DFT-PBEsol run on intermetallic Zr2OsCo3 (R-3m, no. 166) finished: density of states N(E) averaged over approximately E_F ± 0.2 eV = 1.180 states/eV per atom, degree of spin polarisation around E_F = -7.64 %, maximum atom-resolved spin moment = 0.348 μ_B
DFT-r2SCAN run on ZrTaMoSi6 (zirconium tantalum molybdenum silicide) (P2, no. 3) finished: density of states N(E) averaged over approximately E_F ± 0.2 eV = 0.285 states/eV per atom
revPBE run on Bi2RuAlO6 (bismuth ruthenium aluminum oxide) (P4/mmm, no. 123) finished: density of states N(E) averaged over approximately E_F ± 0.2 eV = 0.307 states/eV per atom, degree of spin polarisation around E_F = -26.18 %, maximum atom-resolved spin moment = 0.821 μ_B
DFT-PBE run on NbWC2 (R-3m) finished: density of states N(E) averaged over approximately E_F ± 0.2 eV = 0.412 states/eV per atom, mean Fermi speed = 7.080 10⁵ m/s